Crystal & System & Method & Remark & Result \\
\hline
perovskite GdScO3 & (001) film at +2% biaxial strain, space group P21/m, pseudocubic axes a ≤ b, single domain at 0 K and fixed strain & r2SCAN+rVV10 with PBEsol's Born charges and ε∞ & not checked against measurements & average static dielectric constant 26.9; out-of-plane ε(0) 21.8; total (electronic + ionic) dielectric constant along a 27.5; static relative permittivity along the b axis 31.5; static permittivity parallel to the c axis 21.7 \\
perovskite-type SrTiO3 in which magnesium replaces 1 of the titanium atoms and lanthanum replaces 2 of the strontium atoms in 4 formula units & lowest arrangement found, stress-free, space group P1, pseudocubic axes a ≤ b ≤ c, single domain at 0 K and fixed strain & LDA & the same calculation in r2SCAN+rVV10 missed its lab check; the cell is polar, so this may be a frozen ferroelectric's response; omits the quantum motion that keeps real SrTiO3 non-polar & average static dielectric constant 73.7; total (electronic + ionic) dielectric constant along a 53.3; static relative permittivity along the b axis 71.4; static permittivity parallel to the c axis 96.4 \\
P21/c monoclinic phase of HfO2 with Mg dopants at 3.12% of cation sites and charge-neutralizing O vacancies at 1.56% of sites & clamped to the polar phase's (111) plane at -2% biaxial strain, in its own lowest orientation, one quasi-random Hf31MgO63 cell & LDA & not checked against measurements; the monoclinic phase is strongly distorted & average clamped static dielectric constant 20.0; εzz(0) at fixed strain, z along the film normal, long axis ≈55° and twofold axis ≈55° from z, z within its acute angle 19.5; mean electronic dielectric constant 4.91; smallest principal value of εr^S (static) 15.3; middle eigenvalue of the static dielectric tensor at fixed strain 19.4; maximum principal value of the clamped static dielectric tensor (constant strain) 25.5 \\
Hf0.5Zr0.5O2, polar orthorhombic Pca21 structure, O sublattice 1.56% vacant with no charge compensation & (111) film at +2% biaxial strain, one quasi-random Hf16Zr16O63 cell & r2SCAN & not checked against measurements & average clamped static dielectric constant 26.4; κ along the surface normal of the film (static, fixed strain) 24.9; mean electronic dielectric constant 5.05; low-frequency dielectric constant along [100], the long axis, at constant strain 21.9; ε22^S (static) 28.8; low-frequency dielectric constant along [001], the polar axis, at constant strain 28.5 \\
tetragonal (P42/nmc) Hf0.5Zr0.5O2 with Gd on 12.5% of the cation sites and compensating vacancies on 3.12% of the O sites & clamped to the polar phase's (111) plane at +2% biaxial strain, in its own lowest orientation, one quasi-random Hf14Zr14Gd4O62 cell & PBEsol & the same calculation in r2SCAN+rVV10 missed its lab check; the tetragonal cell is distorted, and is tetragonal only on average; linear only in small fields & average clamped static dielectric constant 43.2; static relative permittivity perpendicular to the film plane, strain held fixed, 4-fold axis inclined about 55° to the normal 28.9; smallest principal value of εr^S (static) 27.1; middle eigenvalue of the static dielectric tensor at fixed strain 30.8; maximum principal value of the clamped static dielectric tensor (constant strain) 71.8 \\
P42/nmc HfO2 containing 6.25 cation% Sn and non-compensating O vacancies on 3.12% of the O sublattice & stress-free, one quasi-random Hf30Sn2O62 cell & r2SCAN+rVV10 & this method missed its lab check; the tetragonal cell is distorted, and is tetragonal only on average; the cell is held, and may deform if free & average clamped static dielectric constant 42.1; smallest principal value of εr^S (static) 20.0; middle eigenvalue of the static dielectric tensor at fixed strain 49.9; maximum principal value of the clamped static dielectric tensor (constant strain) 56.4 \\
vacancy-compensated ZrO2:La (space group P42/nmc, 12.5 at.% La on a cation basis, 3.12% of O sites empty, dopants successively filling neighboring cation planes ⊥ b of the polar phase) & stress-free, Zr28La4O62 cell & r2SCAN+rVV10 & this method missed its lab check; the tetragonal cell is distorted, and is tetragonal only on average & average clamped static dielectric constant 28.4; smallest principal value of εr^S (static) 23.9; middle eigenvalue of the static dielectric tensor at fixed strain 29.0; maximum principal value of the clamped static dielectric tensor (constant strain) 32.3 \\
t-phase ZrO2 (P42/nmc) doped with 6.25% La (cation-site basis) and 3.12% F (anion-site basis) & stress-free, one quasi-random Zr30La2O62F2 cell & r2SCAN & the same calculation in r2SCAN+rVV10 missed its lab check & average clamped static dielectric constant 56.9; smallest principal value of εr^S (static) 19.9; middle eigenvalue of the static dielectric tensor at fixed strain 70.1; maximum principal value of the clamped static dielectric tensor (constant strain) 80.5 \\
Pca2_1 Hf0.5Zr0.5O2:(La,Ce) with 6.25% La and 3.12% Ce on the cation sublattice and 1.56% charge-compensating V_O on the O sublattice & stress-free, one quasi-random Zr15Hf14La2CeO63 cell & LDA & - & average clamped static dielectric constant 24.9; low-frequency dielectric constant along [100], the long axis, at constant strain 21.5; ε22^S (static) 26.3; low-frequency dielectric constant along [001], the polar axis, at constant strain 26.8 \\
HfO2, tetragonal, S.G. P42/nmc, cation sites 3.12% Ba and 6.25% Nb & stress-free, one quasi-random Hf29Nb2BaO64 cell & LDA & the same calculation in r2SCAN+rVV10 missed its lab check; the tetragonal cell is distorted, and is tetragonal only on average & average clamped static dielectric constant 31.5; smallest principal value of εr^S (static) 23.5; middle eigenvalue of the static dielectric tensor at fixed strain 33.6; maximum principal value of the clamped static dielectric tensor (constant strain) 37.4 \\
calcium and tungsten co-doped ZrO2, monoclinic P21/c polymorph, 6.25% and 6.25% of cation sites respectively & stress-free, one quasi-random Zr28Ca2W2O64 cell & PBEsol & - & average clamped static dielectric constant 21.9; smallest principal value of εr^S (static) 17.7; middle eigenvalue of the static dielectric tensor at fixed strain 23.1; maximum principal value of the clamped static dielectric tensor (constant strain) 24.8 \\
rutile-structured TiO2 with Ti-site Ge substitution (1 in 8 f.u.) & (001) film at 0% biaxial strain, space group C2/m, the ideal rutile cell's axes a ≤ b, single domain at 0 K and fixed strain & r2SCAN+rVV10 with PBEsol's Born charges and ε∞ & this method missed its lab check; undoped rutile TiO2 comes out much too soft & average static dielectric constant 136; out-of-plane ε(0) 154; total (electronic + ionic) dielectric constant along a 127; static relative permittivity along the b axis 127; static permittivity parallel to the c axis 154 \\
polar orthorhombic (Pca21) Hf0.5Zr0.5O2 with La on 12.5% of the cation sites, Si on 6.25% of the cation sites and compensating vacancies on 3.12% of the O sites & stress-free, one quasi-random Hf13Zr13La4Si2O62 cell & HSE06 & the polar phase is strongly distorted & average clamped static dielectric constant 24.8; low-frequency dielectric constant along [100], the long axis, at constant strain 23.9; ε22^S (static) 24.0; low-frequency dielectric constant along [001], the polar axis, at constant strain 26.6 \\
P21/c monoclinic phase of ZrO2 with Ga dopants at 12.5% of cation sites and charge-neutralizing O vacancies at 3.12% of sites & clamped to the polar phase's (111) plane at -2% biaxial strain, in its own lowest orientation, one quasi-random Zr28Ga4O62 cell & r2SCAN & not checked against measurements; the monoclinic phase is strongly distorted & average clamped static dielectric constant 21.9; εzz(0) at fixed strain, z along the film normal, long axis ≈55° and twofold axis ≈55° from z, z within its acute angle 20.7; mean electronic dielectric constant 4.69; smallest principal value of εr^S (static) 16.5; middle eigenvalue of the static dielectric tensor at fixed strain 21.6; maximum principal value of the clamped static dielectric tensor (constant strain) 27.6 \\
anatase-phase TiO2 with 4 Al substituted for Ti and 2 O atoms removed in a cell of 12 formula units & lowest arrangement found, stress-free, space group C2/c, the ideal anatase cell's axes a ≤ b, single domain at 0 K and fixed strain & LDA & the same calculation in r2SCAN+rVV10 missed its lab check & average static dielectric constant 15.8; total (electronic + ionic) dielectric constant along a 15.2; static relative permittivity along the b axis 16.6; static permittivity parallel to the c axis 15.7 \\
polar orthorhombic Hf0.5Zr0.5O2 (space group 29) with cation-site Zn at 3.12% and compensating O vacancies on 1.56% of the O sublattice & (001) film at -2% biaxial strain, one quasi-random Zr16Hf15ZnO63 cell & r2SCAN+rVV10 & not checked against measurements & average clamped static dielectric constant 22.3; κ along the surface normal of the film (static, fixed strain) 25.6; mean electronic dielectric constant 4.88; low-frequency dielectric constant along [100], the long axis, at constant strain 18.9; ε22^S (static) 22.3; low-frequency dielectric constant along [001], the polar axis, at constant strain 25.6 \\